[DFT-LDA] wurtzite ZnO with Se on 4.17% of the anion sites, stress-free, Zn48O46Se2 cell (remark: the same calculation in r2SCAN+rVV10 missed its lab check): ordinary component of the high-frequency dielectric tensor, E ⊥ c = 5.27, εzz^∞ (z ∥ c) = 5.41
[r2SCAN ΔSCF on r2SCAN+rVV10 geometries] (101) surface of α-cristobalite SiO2 with a single-silanol density of 4.9 nm⁻², N atom (in C12H31MoN4; bonded to 2 C and Mo; N-C 1.45 to 1.46 Å, N-Mo 1.96 Å) of the adsorbed product of the step O-H* + Mo(NtBu)2(NMe2)2 → O-Mo(NtBu)(NHtBu)(NMe2)2*, coverage 0.61 per nm² (remark: its lab check passed, but had no case like this; the product may have lower forms): EB(N 1s) (adsorbate-free surface E_vac = 0, calibrated to one experimental line) = 403.74 eV
[r2SCAN ΔSCF on r2SCAN+rVV10 geometries] clean Si(100)-p(2×2) with buckled dimers, surface Si atom (bonded to 3 Si, and to O of the adsorbate; 0.4 Å below the adsorbate-free surface's top heavy atom; one of 2 alike) beside intact adsorbed SO2, coverage 0.85 per nm² (remark: its lab check passed, but had no case like this): EB(Si 2p3/2) (adsorbate-free surface E_vac = 0, calibrated to one experimental line) = 104.84 eV, Si 2p3/2 core-level shift with respect to the substrate line = 0.60 eV, Si 2p3/2 initial-state shift vs. the substrate line = 0.32 eV, Si 2p3/2 final-state shift vs. the substrate line = 0.28 eV
[ωB97M-V/SMD//B3LYP-D4] Si–O bond-breaking reaction of water with Si(OH)3-OSi(OH)3 (a cluster mimicking SiO2) promoted by F⁻(aq), 3 further explicit waters, etchant at 1 mol/L, associative path (remark: this method missed its lab check): gas-phase electronic energy component of the Gibbs free energy of activation at 25 °C = 56.0 kJ mol⁻¹, continuum solvation contribution to ΔG‡ at 25 °C = 6.4 kJ mol⁻¹, ZPE contribution to ΔG‡ at 25 °C = -1.7 kJ mol⁻¹, thermal enthalpy term ΔH‡_therm of the Gibbs energy of activation at 25 °C = -3.7 kJ mol⁻¹, −TΔS contribution to ΔG‡ at 25 °C = 7.6 kJ mol⁻¹
[r2SCAN with HSE06 band edges] β-gallium oxide, H dopant on an O site (H(O)), on the 4i site with 3 Ga neighbours at a mean 1.87 Å, in the growth that favours it most, with chemical potentials relative to the elements of -0.71 eV for H and -3.37 eV for O (remark: not checked against measurements): E_f(q = +1, EF = E_VBM) = -1.59 eV, E_f(q = -1, EF = E_VBM) = 6.69 eV, defect formation energy with EF halfway between the VBM and CBM = 0.51 eV
[r2SCAN ΔSCF on r2SCAN+rVV10 geometries] adsorbate-free Ir (111) facet, surface Ir atom (bonded to 9 Ir, and to N of the adsorbate; 0.1 Å above the adsorbate-free surface's top heavy atom; one of 2 alike) beside intact adsorbed NH2, coverage 0.98 per nm²: Fermi-referenced Ir 4f7/2 XPS binding energy calibrated to a single measured peak = 60.65 eV, Ir 4f7/2 core-level shift with respect to the substrate line = -0.16 eV, Ir 4f7/2 initial-state shift vs. the substrate line = -0.21 eV, Ir 4f7/2 final-state shift vs. the substrate line = 0.05 eV
[ωB97M-V//ωB97X-D3(BJ)] gas-phase dissociation SiMe3(iBu)⁺ → SiMe2(iBu) + CH3⁺ (remark: not checked against measurements): D(0 K) = 5.00 eV
[RPBE on rescaled rev-vdW-DF2 geometries] S_Ti in TiSi2(111) (C54 phase, Si-terminated, site depth 4.7 Å), axes a < b < c, S relaxes off the site (remark: the same calculation in rev-vdW-DF2 missed its lab check on pure metals; the clean surface is partly reconstructed): substitution energy ΔE_sub (S reservoir: H2S gas minus H2, Ti reservoir: solid Ti) = 4.21 eV
[PBE0-D3(BJ)//ωB97X-D3(BJ)] the gas-phase dissociation CHF2CHF → CHF2CH + F, parent molecule: 1,2,2-trifluoroethyl radical (remark: not checked against measurements): bond strength (BDE, 0 K) = 5.15 eV
[optB88-vdW//rev-vdW-DF2] the reaction cyclo[C(CH2CH3)(SiI)CHCHCHCH]* → (EtCp)* + SiI* on Ni-terminated δ-Ni2Si(100) (axes b < a < c) (remark: not checked against measurements; a bond is so stretched that an adsorbate may be little more than its pieces): energy change of the surface reaction, each species adsorbed on its own = -0.45 eV
[harmonic transition-state theory on optB88-vdW//rev-vdW-DF2] SiI2N(C(CH3)(NCH(CH3)2))(CH(CH3)2)* → iPr-amd* + SiI2* on the Ni/Si-terminated NiSi(111) surface, iPr-amd: N,N'-diisopropylacetamidinate (remark: the same calculation in rev-vdW-DF2 missed its lab check on barriers; close to its periodic image, so may depend on the cell's size; further bonds break past the saddle): log10(k1/s⁻¹), forward step, T = 200 °C = 4.4, log10(k1/s⁻¹), forward step, T = 300 °C = 5.9, log10(k1/s⁻¹), forward step, T = 400 °C = 7.0
[PBEsol + dilute-defect thermodynamics] AlZr (Cmcm, No. 63), 0.2 at.% excess Zr (remark: the same calculation in r2SCAN missed its lab check on diffusion in compounds): Ea,eff for V_Al-mediated diffusion along [001] at 300 °C (formation + migration) = 2.56 eV, Ea,eff for V_Zr-mediated diffusion along [001] at 300 °C (formation + migration) = 4.99 eV, effective activation energy for diffusion along c via the Al antisite-vacancy pair at 300 °C (formation + migration) = 7.03 eV, effective activation energy for diffusion along c via the Zr antisite-vacancy pair at 300 °C (formation + migration) = 2.07 eV, effective activation energy of Al interstitial diffusion along the c axis at 300 °C (formation + migration) = 4.30 eV, effective activation energy of Zr interstitial diffusion along the c axis at 300 °C (formation + migration) = 3.53 eV
[r2SCAN on r2SCAN+rVV10 geometries] hydroxyl-covered monoclinic HfO2(-111) with OH densities of 2.3 nm⁻² (terminal) and 2.3 nm⁻² (bridging), C atom (in C9H17HfN2O3; bonded to H, 2 C and Hf; C-C 1.42 to 1.52 Å, C-Hf 2.43 Å; one of 2 alike) of the adsorbed product of the step O-Hf(C5H5)(NMe2)2* + O3 → O-Hf(NMe2)2(C5H5O3)* (earlier: HfCp(NMe2)3 binds at O-H and loses NMe2 as HNMe2), coverage 0.76 per nm² (remark: the product may have lower forms): ground-state q_Bader(C) = -0.24 e, Bader charge on C in the core-hole state, including the charge of the hole = -1.22 e, Bader electron gain ΔN of the adsorbate in response to core ionization (overestimates the transferred charge) = 0.19, difference between the highest and lowest initial-state C 1s shifts of like atoms = 0.31 eV
[B3LYP-D4/C-PCM with no outer waters] [Ni(C3H3NS)(H2O)5]2+ cation in aqueous media, octahedral, triplet, ligand bound by 1 ring N; ligand, in any protonation state: thiazole: r(O–H) for the most positive H = 0.971 Å, ZPE correction = 475.6 kJ mol⁻¹, coordination number of the Ni center = 6
[r2SCAN meta-GGA] amorphous InGaZnO4 (cooled at 3 K/ps), In atom (with a share of the trapped electrons; neighbours O at 2.14, 2.29 and 2.37 Å; H at 2.16 Å; nearest metal In at 2.96 Å; 1.62 Å from the defect) at an O vacancy holding one H (charge -1; as H on metal; the missing O was bonded to 3 In; nearest metals In at 1.6 Å, In at 2.1 Å, In at 2.2 Å, Ga at 2.9 Å and Ga at 3.5 Å) (remark: not checked against measurements; a learned potential made the glass; metals trap two of the electrons, and in HSE06 such forms are almost never as stable as charge +1; without the cell's charged background, about 0.2 eV higher per unit of positive charge; with the core hole its sign may differ): initial-state In 1s core-level binding energy shift relative to the In average in the defect-free film = 0.23 eV, initial-state In 1s core-level binding energy shift relative to the same atom in the defect-free structure = 0.10 eV
[CCSD(T)//ωB97X-D3(BJ)] gas-phase formation of TiHBr3 and SiHBrCl2 from TiBr4 and SiH2Cl2 via ligand exchange (remark: not checked against measurements; part of the path wasn't followed, so the barrier may be higher; its basis overbinds saddles with such heavy atoms, so the barrier is probably too low): enthalpy of the singlet transition state relative to the separated reactants at 298 K = 111.0 kJ mol⁻¹
[RPBE//rev-vdW-DF2] SiHI3(a) → SiI3(a) + H(a) on the Cu(111) facet (remark: it probably has a faster way to split; no saddle was found on the path; further bonds break past the saddle; the top lies below the separated reactants or products): peak energy of the proposed reaction pathway with respect to the gaseous reactant = 0.43 eV
[GGA-PBEsol] isolated Ru adatom at the A-type step (square microfacet) of Ru(0001), with every third edge site occupied by Sn (remark: the same calculation in r2SCAN+rVV10 missed its lab check on barriers; the adatom is metastable, as it's lower once it enters or rearranges the surface; functionals disagree on its spin; the added element's arrangement is assumed): energy barrier for adatom hops across the upper terrace = 0.808 eV, step-edge diffusion barrier (hopping along the step's foot) = 1.607 eV, descent saddle-point energy for the hop mechanism, relative to the upper-edge adsorption site = 1.100 eV, ES barrier for descent by hopping, E_saddle(step) − E_saddle(terrace) = 0.572 eV, descent saddle-point energy for the exchange mechanism, relative to the upper-edge adsorption site = 0.451 eV, EES (exchange), descent saddle relative to terrace saddle = -0.077 eV
[scalar-relativistic PBE0] isolated Si⁰–Ge⁰ atom pair, lowest electronic state found, classical scattering by the repulsive part of the potential, by centre-of-mass energy (remark: not checked against measurements): cross section for momentum transfer at an energy of 100 eV = 3.13 Å², cross section for momentum transfer at an energy of 300 eV = 1.83 Å², cross section for momentum transfer at an energy of 1000 eV = 0.940 Å², cross section for momentum transfer at an energy of 3000 eV = 0.436 Å²
[LAK + Landauer transport] bcc Mo/fcc Ir heterointerface with Mo(110) ∥ Ir(111) as the contact planes, listed from the bottom up, matched at 11:12 surface cells, strained by up to 1.8%, each crystal's close-packed rows turned from the last one's by 13° (remark: the same calculation in r2SCAN missed its lab check; an idealized interface): area-normalized resistance = 1.07 fΩ m², R̄ (incident from bottom Mo) = 50.1 %, mean electron reflection probability for incidence from the upper Ir = 69.9 %, Landauer–Büttiker conductance per unit area = 0.5594 ×10¹⁵ S/m²
[HSE06 hybrid DFT] cubic indium oxide, N–F complex (N(O)–F(O)), in its lowest form at each charge (remark: not checked against measurements): relaxation volume in charge state +1 with the Fermi level at the valence band maximum = 4.8 Å^3, Ω_rel for q = +1 with EF at the conduction-band minimum = 10.7 Å^3
[r2SCAN+rVV10//rev-vdW-DF2] SiI2CH3 surface species on an WSi2(112) slab (tetragonal, Si-terminated) (remark: the same calculation in rev-vdW-DF2 missed its lab check): E_f (vs. CH4(g), SiH4(g), HI(g), H2(g)) = -2.79 eV
[rev-vdW-DF2//r2SCAN+rVV10] Cl/TiN(100) with 11.2 Cl atoms nm⁻² adsorbed on the originally clean surface, reaction HCl(g) → Cl(surface) + 1/2 H2(g), 0.71 nm² cell (remark: not checked against measurements; a rebuilt layer, which a real surface needn't reach): coverage-averaged reaction energy, 0 → this coverage = -0.93 eV
[LC-ωPBE-D3(BJ)/SMD//B3LYP-D4] aqueous cleavage of the Ti-N bond of Ti(OH)3-NHTi(OH)3 (a cluster model of the oxidised surface of a nitride of Ti) by oxalic acid, 3 further explicit waters, etchant at 1 mol/L, a path on which the metal first binds the new group (remark: this method missed its lab check; no saddle was found, so a constrained structure stands in for it; includes the metal's uptake of water; the metal may hold too few waters; forms with a further bridge, which can be much lower, were left out): ΔG‡ for Ti-N bond cleavage via TS3 measured from the separated reactants at 25 °C = -14.7 kJ mol⁻¹
[r2SCAN+rVV10//rev-vdW-DF2] SiI3N(CH3)2 adsorbed on Mo/Si-terminated tetragonal MoSi2(110) (remark: the same calculation in rev-vdW-DF2 missed its lab check): adsorption energy ΔE_ads (exothermic negative) = -2.75 eV, formation energy w.r.t. CH4(g), NH3(g), SiH4(g), HI(g) and H2(g) = -3.28 eV
[r2SCAN meta-GGA] monoclinic zirconia (P21/c, No. 14), Te dopant on an O site (Te(O)), charge 0, on the O site with 3 Zr at 2.05 to 2.16 Å (remark: such values missed their lab check): defect-induced change in the 1s binding energy of one oxygen atom 3.1 Å from the center of the defect (initial-state model, relative to the perfect crystal) = 0.03 eV, defect-induced change in the 1s binding energy of one oxygen atom 3.2 Å from the center of the defect (initial-state model, relative to the perfect crystal) = 0.19 eV, defect-induced change in the 1s binding energy of one oxygen atom 4.2 Å from the center of the defect (initial-state model, relative to the perfect crystal) = 0.25 eV, defect-induced change in the 1s binding energy of one oxygen atom 4.4 Å from the center of the defect (initial-state model, relative to the perfect crystal) = 0.34 eV, defect-induced change in the 1s binding energy of one oxygen atom 4.5 Å from the center of the defect (initial-state model, relative to the perfect crystal) = 0.22 eV
[ωB97M-V/SMD//B3LYP-D4] the second transition state in the aqueous cleavage of the Ti-N bond of Ti(OH)3-NH2 (a cluster model of the oxidised surface of a nitride of Ti) by HF with H3O⁺, 3 further explicit waters, etchant at 1 mol/L, its parts already together, a path on which the metal first binds the new group; at this point: Ti-N breaks and H transfer: Wiberg bond index (WBI) for the Ti-N bond to the departing group = 0.06, central Ti atomic charge (IAO) = 1.46 e, IAO-derived partial atomic charge on the N being displaced = -0.86 e
[B2GP-PLYP-D3(BJ)//ωB97X-D3(BJ)] dissociation of ReOCl into ReCl and O in the gas phase (remark: not checked against measurements; a ground state's spin is unsure): bond strength (BDE, 0 K) = 6.83 eV
[ωB97X-D3(BJ)] gaseous Si(OMe)3(OtBu), name: (tert-butoxy)trimethoxysilane: stockholder (Hirshfeld) charge on Si = 0.54 e, Hirshfeld charge summed over the atoms of a single methoxo ligand = -0.15 e, OtBu Hirshfeld charge = -0.12 e
[rev-vdW-DF2] Rh_4 cluster on monolayer MoS2, unreacted with the surface (remark: the same calculation in r2SCAN+rVV10 missed its lab check): energy of the heaped or upright form less the flat-lying form = -0.23 eV
[HSE06-D3(BJ)//r2SCAN+rVV10] clean Si(001)-2×1, with its top layer of Ge, neutral In atom on Si's site, 2.36 nm² cell (remark: r2SCAN+rVV10 missed its lab check; its electronic state is in doubt; may include the trapping of the dopant's carrier): ΔE(9→3) between dimer rows, negative when favorable = -0.43 eV, ΔE_seg (L9 → L4, trough site between dimer rows), <0 favourable = -0.34 eV, segregation energy to the 6th atomic layer from the 9th (negative = energetically favored) = -0.07 eV
[RPBE on rescaled r2SCAN geometries] trinickel silicide (Pm-3m, No. 221), bound F–vacancy pair, with the vacancy on the Si site,, F next to 12 Ni (remark: not checked against measurements): vacancy trapping energy of interstitial fluorine neglecting zero-point energy (positive when trapping is favorable) = 2.68 eV